Q: What does HSE06 hybrid DFT give for the CsCuF3 (1 0 0) surface [P4/mbm] (12.9 Å film)?
A: The calculated band gap is 3.66 eV.

Task: estimate the r2SCAN meta-GGA result for the (11-20) surface of ScZrSnC [P-6m2] (8.3 Å film).
Answer: mean distance to the nearest neighbour 2.407 Å, distance between the film's outermost nuclei 6.654 Å and shortest distance between two atoms 2.126 Å

Q: What does HSE06+D3 give for Ga2TeSe [P63mc]?
A: The lattice constant a is 3.922 Å, the lattice constant c is 16.77 Å, the density is 5.144 g/cm³, the mean distance to the nearest neighbour is 2.506 Å and the mean spacing of the layers is 8.384 Å.

Task: estimate the PET-OMat-S (machine-learned potential) result for MoO3 [P4/nmm].
Answer: shear modulus (Hill average) 61.23 GPa, Young's modulus (Hill average) 147.8 GPa, elastic constant C11 262.2 GPa, elastic constant C12 137.2 GPa, elastic constant C13 50.06 GPa and elastic constant C33 51.21 GPa

Q: What does PBEsol+DMFT give for a Vac_Ga⁰ center (site 2 of 2) in VFe4Ga3 [I4/mmm] (32-atom cell)?
A: The largest lasting moment of a d shell in the paramagnet is 0.912 μB and the largest instantaneous moment of a d shell is 1.949 μB.

Q: What does r2SCAN meta-GGA give for the InAlSb2 (1 0 0) surface [P-4m2] (6.7 Å film)?
A: The surface energy is 0.56 J/m2.

Q: What does DFT (PBEsol) give for Sb2TaVO8 [Cm]?
A: The formation energy is -2.10 eV/atom.

Q: What does r2SCAN+rVV10 give for a Nb_Si center in β-Si3N4 [P63/m] (16.7% Nb) (remark: doubtful: differences from other cells or methods may come from unequal k-meshes, smearings or other settings)?
A: The largest spin moment on one atom is 0.101 μB.

Task: estimate the HLE17 result for InGaS3 [Cmc21].
Answer: hole mass (harmonic mean over directions) 1.026 m_e

Q: What does r2SCAN meta-GGA give for a (110) film of Cu8Sb (about 11 Å thick, with Mn for the outermost Cu)?
A: The net magnetic moment is 1.39 μB/atom.

Q: What does r2SCAN+rVV10 give for the (010) surface of ZnTiO3 [Cmc21] (13.7 Å film)?
A: The electron affinity is 3.79 eV.

Q: What does DFT (PBEsol) give for the Hf4ZnGa (1 0 1) surface [P4/mcc] (4.0 Å film)?
A: The density of states within about 0.2 eV of the Fermi level is 1.268 states/eV per atom.

Q: What does DFT (PBEsol) give for a V_Sc⁰ center in Y2Sc2In3N7 [C2/m] (42-atom cell) (remark: doubtful: the moment doesn't fit the electron count, so bands are partly filled on this k-mesh)?
A: The net spin moment of the cell is 1.387 μB and the largest spin moment on one atom is 0.194 μB.

Task: estimate the HSEsol result for stannite-type Cu2ZnGeSe4 (remark: doubtful).
Answer: calculated widest gap near the Fermi level 0.909 eV
As measured, Cu2ZnGeSe4 (phase not stated) has a band gap of 1.63 eV (direct).

Q: What does DFT (PBEsol) give for a H_i⁰ center in zeta-V2O5 [C2/m] (42-atom cell) (remark: doubtful)?
A: The net spin moment of the cell is 0.324 μB and the largest spin moment on one atom is 0.067 μB.

Q: What does DFT (PBEsol) give for Co3Pt2Ni4 [C2/m]?
A: The volume is 11.6 Å³/atom.